crystal	space group	system	method	result
Ti2MnIr2NiAl2	P-4m2	neutral Ir vacancy (site 1 of 2), 32-atom cell, from the pure elements	PBEsol	defect formation energy 3.20 eV
strontium hexafluorogermanate (SrGeF$_{6}$)	Fm-3m	(110) surface plane, 8.9 Å film	HSE06	calculated band gap 6.74 eV
SnCd2HgS4	I-4	-	PBEsol	hole mass (harmonic mean over directions) 0.854 m_e
B$_{4}$PAsSb$_{2}$	I-42m	Si-on-Sb substitution, 1 in 8	HSE06	calculated widest gap near the Fermi level 1.249 eV; calculated gap between filled and empty levels 0.000 eV